Calculated properties

tetragonal Sr4Pt4Si (P42/n, No. 86)
functional: DFT (r2SCAN)
cell volume per atom: 26.0 A^3/atom

tetragonal Hf3ZrZnGa11 (P4mm, No. 99)
functional: DFT (r2SCAN)
cell volume per atom: 16.7 A^3/atom

orthorhombic IrPdSi (Pnma, No. 62)
functional: DFT (r2SCAN)
cell volume per atom: 14.1 A^3/atom

LaHfNi2Al4 (Amm2)
functional: DFT (r2SCAN)
cell volume per atom: 17.3 A^3/atom